Simulation summary

WTi2VO8 in Cmmm by hybrid DFT (HSE06) (remark: not the ground state) => density of states within about 0.4 eV of the Fermi level 0.163 states/eV per atom, spin polarisation near the Fermi level 85.32 %, largest spin moment on one atom 1.773 μB
V5Ru in Cmmm by OFR2 (remark: doubtful: it includes the strain energy of another functional's geometry) => formation energy -0.23 eV/atom
CaYZn10 in Pmmm by vdW-DF3-opt1 => density of states within about 0.4 eV of the Fermi level 0.328 states/eV per atom
CdCuSi2P4 in I-4 by WC (remark: doubtful: it includes the strain energy of another functional's geometry) => formation energy -0.14 eV/atom
Ca2ZnO3 in Immm by MACE-MPA-0 (machine-learned potential) => bulk modulus 117 GPa
CuIn4 in P4/nbm, (001) surface, 17.3 Å film by SG4 (remark: doubtful: it includes the strain energy of another functional's geometry) => surface energy 0.54 J/m2
RbSrSb (100) surface in P4/nmm, 8.4 Å thick film by hybrid DFT (HSE06) => ionization potential 3.54 eV
AuCu in R-3m, Cd incorporated on the Au sublattice, 1 out of 16 by r2SCAN+rVV10 => substitution energy -0.09 eV
InGeO3 in P-31m, Al incorporated on the Ge sublattice, 1 out of 6 by DFT-LDA (remark: doubtful: the moment doesn't fit the electron count, so bands are partly filled on this k-mesh) => net spin moment of the cell 0.853 μB, largest spin moment on one atom 0.240 μB
Sc5ZrRu6 (001) surface in Immm, 20.2 Å thick film by DFT-LDA => theoretical band gap 0.00 eV
BaAgSi, (11-20) film, about 11 Å thick (on the ordered crystal's own axes), with Au for the outermost Ag by DFT (r2SCAN) => density of states within about 0.2 eV of the Fermi level 0.838 states/eV per atom
mitrofanovite Pt3Te4 in R-3m, In substituting for Pt (next to 6 Te), 1 in 12 by TM => density of states within about 0.4 eV of the Fermi level 0.407 states/eV per atom